Simulation summary

[PBE+D3(BJ)] hexagonal In2SeS (space group P63mc): me* = 0.11 mₑ
[PBE+D3(BJ)] monoclinic AlB3N2P2 (space group Cm): me* = 0.76 mₑ
[r²SCAN+rVV10] triclinic Y2Sc6AlInN10 (space group P1): me* = 0.32 mₑ
[GGA-PBEsol] rhombohedral Cd4ZnTe5 (space group R3m): me* = 0.06 mₑ
[GGA-PBE] rhombohedral Zn5CdS2Se4 (space group R3): me* = 0.12 mₑ
[r²SCAN+D3(BJ)] ThTe3 (space group P21/m) (remark: doubtful: differences from other cells or methods may come from unequal k-meshes, smearings or other settings): me* = 0.34 mₑ
[GGA-PBEsol] monoclinic Zn3CdSe2S2 (space group Pm): me* = 0.12 mₑ
[PBEsol+D3(BJ)] Mg4Zn3HgSe2Te6 (space group Cm): me* = 0.11 mₑ
[PBEsol+D3(BJ)] rhombohedral InTe (space group R3m), isolated sheet, 2 layers: me* = 0.12 mₑ
[GGA-PBE] SnGeCr2Te6, isolated sheet: me* = 0.65 mₑ
[GGA-PBEsol] monoclinic Li3Cu2Cl5 (space group C2/m): me* = 0.52 mₑ
[r²SCAN] Bi2Sb2SeSTe4, isolated sheet: me* = 0.12 mₑ
[LDA] rhombohedral PbAs2Se2Te2 (space group R-3m), isolated sheet, 1 layer: me* = 0.08 mₑ
[revPBE+D3(BJ)] orthorhombic GaAl4P5 (space group Imm2) (remark: doubtful): me* = 0.34 mₑ
[LDA (VWN)] tetragonal TlInTe5 (space group I-4) (remark: doubtful): me* = 0.14 mₑ
[GGA-PBEsol] cubic Ba4S3O (space group Pm-3m): me* = 0.44 mₑ
[GGA-PBEsol] defect chalcopyrite ZnGa2Se4 (space group I-4): me* = 0.13 mₑ
[PBE+D3] trigonal InGaSSe (space group P3m1), isolated sheet, 1 layer: me* = 0.21 mₑ
[mBJ] monoclinic ZnAl2Se4 (space group C2): me* = 0.26 mₑ
[GGA-PBE] trigonal Ca6As3Br2Cl (space group P31m) (remark: doubtful): me* = 0.75 mₑ
[GGA-PBEsol] InGa3AlP2As3 (space group Cm): me* = 0.06 mₑ
[PBE+D3] monoclinic Mg2ClBr3 (space group P2/m): me* = 0.30 mₑ
[rev-vdW-DF2] orthorhombic PbBr2 (space group Pnma), isolated sheet, 3 layers: me* = 0.31 mₑ
[rev-vdW-DF2] YInSc2Al2N6 (space group C2) (remark: doubtful): me* = 0.52 mₑ